Calculated properties

Compound & System & Method & r_min(V–C), charge state q = 0 [Å] & Displacement of V from the lattice site in charge state 0 [Å] \\
\hline
3C-silicon carbide & vanadium replacing carbon & DD-RSH-CAM & 2.16 & 1.29 \\